| Compound | System | Functional | Remark | Enthalpy relative to the separated reactants at 298 K [kJ mol⁻¹] |
|---|---|---|---|---|
| the reactant complex of the gas-phase protolysis RhCl(PF3)2 + H2O2 → Rh(OOH)(PF3)2 + HCl | singlet | PW6B95-D3(BJ)//ωB97X-D3(BJ) | not checked against measurements | -94.2 |
| pre-reactive complex for gas-phase ligand exchange between WBr5 and TiCl4 to form WBr4Cl and TiBrCl3 | doublet state | PW6B95-D3(BJ)//ωB97X-D3(BJ) | not checked against measurements; strong spin-orbit coupling is left out | -23.7 |